DFT results

## Cu₂Mg₂Sr₃As₄ (space group P3̄m1, #164)
vdW-DF3-opt1 results
E_form: -0.92 eV/atom

## MoCs₂O₂S₂ (space group C2/c, #15)
r²SCAN results
calculated band gap Eg: 2.59 eV

## WNb₄ (space group I4/m, #87), +1.5% biaxial strain in the (001) plane
HSE06 results
remark: doubtful: the k-mesh, or the interpolation on it, may be too coarse; without LO-TO splitting
ω_max(Γ): 223 cm^-1

## TiCu5 (space group F-43m)
PBEsol results
directionally averaged bare plasma frequency: 3.574 eV
orientationally averaged ρλ figure of merit: 9.600 10⁻¹⁶ Ω m²
Hill-averaged Poisson ratio: 0.310
speed of sound (longitudinal, polycrystalline): 5.576 km/s
shear sound speed (polycrystalline): 2.925 km/s
elastic-constant Debye temperature TD: 421.5 K

## YMg3Pt4Sb4 (space group P-43m)
PBEsol results
GH: 38.80 GPa
Young's modulus E in the Hill approximation: 103.5 GPa
largest normal-mode wavenumber at the simulation cell's Brillouin-zone center: 242.2 cm^-1
Hill-averaged Poisson ratio: 0.334
speed of sound (longitudinal, polycrystalline): 4.098 km/s
shear sound speed (polycrystalline): 2.047 km/s

## Ga₂In₅Sb₅As₂ (space group R3m, #160), at 3 GPa
HISS+SOC results
remark: doubtful: the gap is so narrow that the bands may be crossed or inverted
calculated direct band gap: 0.080 eV

## Ru₇Nb (space group Cmm2, #35)
rMS-RPBEl results
density of states within about 0.2 eV of the Fermi energy: 0.857 states/eV per atom

## GaZnScCa (space group F4̄3m, #216)
r²SCAN results
volume per atom: 21.0 Å^3/atom

## Co₃Fe₂Ge (space group P3̄m1, #164)
SevenNet-l3i5 (machine-learned potential) results
remark: without LO-TO splitting
ω_max(Γ): 262 cm^-1

## BeNaAs (space group P6̄m2, #187)
r²SCAN results
E_form: -0.51 eV/atom

## BiIrLaO₆ (space group P312, #149)
optB88-vdW results
remark: doubtful: it includes the strain energy of another functional's geometry
E_form: -1.89 eV/atom

## NiPtMoTi (space group Pmmm, #47)
PET-OMat-S (machine-learned potential) results
remark: without LO-TO splitting
ω_max(Γ): 278 cm^-1

## YScV2O8 (space group I-4), -1.5% biaxial strain in the (001) plane
r²SCAN results
strain energy per atom: 5.030 meV atom⁻¹
average in-plane stress (tensile positive): -4.948 GPa

## rubidium azide (RbN₃) (space group I4/mcm, #140), on the lattice of KN3
PBEsol results
low-frequency dielectric constant: 4.9

## Cd₂SrK₂S₄ (space group C2/m, #12)
PBEsol results
volume per atom: 26.7 Å^3/atom

## Mo₃TaW₂ (space group Cmm2, #35)
PET-OMAD-S (machine-learned potential) results
volume per atom: 15.8 Å^3/atom

## Ga₂Fr₂P₂O (space group C2/m, #12)
PBEsol results
calculated band gap Eg: 1.02 eV

## ordered Sn₀.₅Ge₀.₂₅Si₀.₂₅ (space group C2/m, #12)
MGGAC results
direction-averaged hole mass mh (harmonic mean): 0.136 m_0

## TaNiCo (space group P63/mmc), on the lattice of TaIrCo
MACE-MPA-0 (machine-learned potential) results
remark: without LO-TO splitting
ω_max(Γ): 200 cm^-1

## Nb₂Ti₂N₃ (space group I4/mmm, #139), on the lattice of Ti2Mo2N3
PBEsol results
density of states within about 0.2 eV of the Fermi energy: 0.442 states/eV per atom

## Ca4Bi2O (space group I4/mmm)
r²SCAN results
remark: without LO-TO splitting
ω_max(Γ): 316 cm^-1

## HfFeIrZn (space group F-43m), on the lattice of TiFeIrZn
r²SCAN results
remark: doubtful: the run may have ended in a false, metastable or unconverged electronic or spin state; without LO-TO splitting
ω_max(Γ): 227 cm^-1

## Ti₆N (space group P3̄1m, #162), +1% biaxial strain in the (0001) plane
r²SCAN results
calculated band gap Eg: 0.00 eV

## AlRbPH (space group P6₃mc, #186)
r²SCAN results
low-frequency dielectric constant: 7.8